| Compound | System | Method | Remark | Result |
|---|---|---|---|---|
| Ru(0001), with a quarter layer of O in hcp hollows (2×2) | O atom (bonded to N) of intact adsorbed Co(CO)3(NO), coverage 0.99 per nm² | RPBE ΔSCF on r2SCAN+rVV10 geometries | not checked against measurements | O 1s BE shift (after adding the work function of the surface without adsorbates, reference: O attached to N in Co(CO)3(NO) vapor) -2.51 eV |
| amorphous HfO2 film on amorphous InGaZnO4 | O atom (bonded to 1 In at 2.07 Å, 1 Hf at 2.07 Å and 2 Zn at 2.18 to 2.25 Å; bonded to the added Hf; 2.5 Å into the amorphous InGaZnO4 from the interface) at Hf on Ga's site with added H (charge +2; 2.3 Å into the amorphous InGaZnO4 from the interface) in a stack | PBEsol ΔSCF on HSE06 geometries | atoms' shifts narrowly missed their lab check; one small model of the interface; includes a wider rearrangement of the stack | core-level shift (CLS) of O 1s from its mean binding energy inside the pristine (defect-free) amorphous InGaZnO4 0.06 eV; initial-state contribution to the O 1s core-level shift relative to the mean line position inside defect-free amorphous InGaZnO4 0.16 eV; core-hole screening part of the oxygen 1s XPS peak shift from the mean position inside the defect-free amorphous InGaZnO4 layer -0.10 eV |
| amorphous HfO2 film on amorphous InGa3Zn2O8 | O atom (bonded to 1 N at 1.49 Å, 1 Ga at 1.91 Å and 1 Zn at 2.19 Å; bonded to the added N; 6.0 Å into the amorphous InGa3Zn2O8 from the other interface) at an O vacancy with added N (charge +1; 6.7 Å into the amorphous InGa3Zn2O8 from the interface) in a stack | PBEsol ΔSCF on HSE06 geometries | atoms' shifts narrowly missed their lab check; one small model of the interface; includes a wider rearrangement of the stack | O 1s core-level shift (CLS) referenced to the same atom in the defect-free cell 1.98 eV; contribution of initial-state effects to the oxygen 1s XPS shift compared with the same atom without the defect 2.11 eV; O 1s ΔBE, final-state part (with defect minus without, same atom) -0.13 eV |
| α-cristobalite SiO2(101) surface with 4.9 single silanol groups per nm² | O atom (in ClHOSb; bonded to H and Sb; accepting an H bond from O, donating an H bond to O) of the adsorbed product of the step O-SbCl2* + H2O → O-SbCl(OH)* + HCl (earlier: SbCl3 binds at O-H and loses Cl as HCl), coverage 0.61 per nm² | HSE06 ΔSCF on r2SCAN+rVV10 geometries | not checked against measurements; the product may have lower forms; less sure, as electrons probably drifted into a level that the hole pulls down | O 1s core-level shift with respect to O bound to 2 H atoms in gaseous H2O -2.02 eV |
| a-InGaZnO (In:Ga:Zn = 5:1:6) | O atom (neighbours Ga at 1.91 Å (which has 3 O), In at 2.10 Å (5 O), In at 2.20 Å (5 O); 3.1 Å from the defect) at an O vacancy with one H 2.0 Å away (charge -1; as H on metal; the missing O was bonded to 1 In, 1 Ga and 1 Zn; the metals nearest to the vacant site are Zn at 1.6 Å, Ga at 1.7 Å, In at 2.3 Å, Zn at 3.4 Å and In at 3.4 Å) | LAK ΔSCF on r2SCAN geometries | not checked against measurements; a learned potential made the glass; it may ionize in a larger cell; metals trap two of the electrons, and in HSE06 such forms are almost never as stable as charge +1; without the cell's charged background, about 0.2 eV higher per unit of positive charge | O 1s chemical shift in binding energy, referenced to the average of all O sites in the defect-free film -0.64 eV |
| N-incorporated SiO2 on the polar surfaces of 4H-SiC | O atom (bonded to 1 C at 1.43 Å and 1 Si at 1.62 Å with an angle of 137°; 2.6 Å from the defect's centre; 0.6 Å into the amorphous SiO2 from the interface at the C face (000-1) of 4H-SiC) at interstitial H (charge +1; 0.1 Å into the amorphous SiO2 from the interface at the C face (000-1) of 4H-SiC) in a stack | PBEsol ΔSCF on HSE06 geometries | atoms' shifts narrowly missed their lab check; one small model of the interface | O 1s core-level shift (CLS) referenced to the same atom in the defect-free cell 0.54 eV; contribution of initial-state effects to the oxygen 1s XPS shift compared with the same atom without the defect 0.62 eV; O 1s ΔBE, final-state part (with defect minus without, same atom) -0.08 eV |
| amorphous Ga-Zn-O with Ga:Zn = 1:1 | O atom (neighbours Ga at 1.87 Å (which has 4 O), Ga at 1.88 Å (2 O), Zn at 1.93 Å (4 O); 2.73 Å from the defect) at an O vacancy holding one H (charge -1; as H on metal; the missing O was bonded to 2 Ga and 2 Zn; nearest metals Ga at 1.1 Å, Ga at 1.7 Å, Zn at 2.3 Å, Zn at 2.4 Å and Zn at 3.5 Å) | LAK ΔSCF on r2SCAN geometries | not checked against measurements; a learned potential made the glass; metals trap two of the electrons; without the cell's charged background, about 0.2 eV higher per unit of positive charge | O 1s chemical shift in binding energy, referenced to the average of all O sites in the defect-free film -0.12 eV |
| a-InGaZnO (In:Ga:Zn = 1:2:1) | O atom (of a hydroxyl; neighbours Zn at 2.02 Å (which has 4 O), In at 2.22 Å (6 O), In at 2.28 Å (6 O); H at 0.989 Å; 0.99 Å from the defect) at interstitial H (charge -1; as a hydroxyl; nearest metals Zn at 2.3 Å, Ga at 2.6 Å, In at 2.7 Å, In at 2.7 Å and In at 2.8 Å) | r2SCAN ΔSCF | a learned potential made the glass; metals trap two of the electrons, and in HSE06 such forms are almost never as stable as charge +1; includes a lasting rearrangement of the glass; without the cell's charged background, about 0.2 eV higher per unit of positive charge | O 1s chemical shift in binding energy, referenced to the average of all O sites in the defect-free film 1.21 eV |
| amorphous In-Ga oxide (In:Ga = 1:2) | O atom (neighbours Ga at 1.77 Å (which has 4 O), In at 2.13 Å (4 O), In at 2.14 Å (6 O); 2.95 Å from the defect) at an O vacancy (charge 0; the missing O was bonded to 3 Ga; nearest metals Ga at 1.5 Å, In at 2.2 Å, Ga at 2.8 Å, Ga at 2.9 Å and Ga at 3.4 Å) | r2SCAN ΔSCF | not checked against measurements; a learned potential made the glass | O 1s chemical shift in binding energy, referenced to the average of all O sites in the defect-free film -0.86 eV |
| amorphous-phase InGaZnO4 | O atom (neighbours Ga at 1.85 Å (which has 4 O), Zn at 2.01 Å (2 O), In at 2.11 Å (5 O); 3.26 Å from the defect) at an O vacancy with one H 2.2 Å away (charge -1; as H on metal; the missing O was bonded to 1 Ga and 2 Zn; the metals nearest to the vacant site are Zn at 1.6 Å, Ga at 1.7 Å, Zn at 1.7 Å, Zn at 2.7 Å and Zn at 3.3 Å) | LAK ΔSCF on r2SCAN geometries | not checked against measurements; a learned potential made the glass; it may ionize in a larger cell; metals trap two of the electrons, and in HSE06 such forms are almost never as stable as charge +1; without the cell's charged background, about 0.2 eV higher per unit of positive charge | O 1s chemical shift in binding energy, referenced to the average of all O sites in the defect-free film -0.10 eV |
| beta-gallium(III) oxide | Hg on the Ga site, charge -1, on the Ga site with 6 O at 1.94 to 2.07 Å, atom: O with 2 Ga at 1.80 Å and 1 Hg at 2.19 Å, 2.2 Å from the defect | r2SCAN ΔSCF | such values missed their lab check | O 1s XPS chemical shift vs. the equivalent site in the defect-free crystal -1.00 eV; O 1s binding energy minus its site-averaged value in the defect-free lattice -0.88 eV; initial-state component of the oxygen 1s XPS chemical shift, referenced to the same crystallographic site in the defect-free host -0.81 eV; core-hole screening component of the oxygen 1s XPS chemical shift vs. the same crystallographic site in the defect-free crystal -0.19 eV |
| HfO2 on (0001)-oriented GaN | O atom (bonded to 1 Ga at 1.97 Å and 2 Hf at 2.05 to 2.11 Å; 2.3 Å from the defect's centre; 1.0 Å into the amorphous HfO2 from the interface at the Ga face (0001) of GaN) at an O vacancy (charge +2; 2.5 Å into the amorphous HfO2 from the interface at the Ga face (0001) of GaN) in a stack | r2SCAN ΔSCF on HSE06 geometries | atoms' shifts narrowly missed their lab check; one small model of the interface | O 1s core-level shift (CLS) referenced to the same atom in the defect-free cell 0.69 eV |